| Formula | System | Functional | Remark | Stable charge state throughout the Si band gap [e] |
|---|---|---|---|---|
| near-interface O interstitial in Si₂N₂O/Si(001) | depth of 4.4 Å in amorphous Si₂N₂O from interface 1, 2 Si neighbor(s) in charge state 0, 3 Si neighbor(s) in charge state -2 | r²SCAN | one site in one model; shallow levels aren't counted; includes a wider rearrangement of the stack | 0.00 |
| near-interface O interstitial in SiO₂/Si(001) | 0.1 Å into the amorphous SiO2 from interface 1, bonded to 2 Si at charge 0 | TASK | one site in one model; shallow levels aren't counted | 0.00 |
| interstitial O near the interfaces of the HfO₂/SiO₂ stack on Si(110) | 1.1 Å into the amorphous HfO2 from interface 3, the second interface of SiO2 with HfO2, bonded to 3 Hf + 1 O at charge 0, bonded to 2 Hf at charge -2 | HISS | one site in one model; shallow levels aren't counted; its depth differs with its charge | -2 |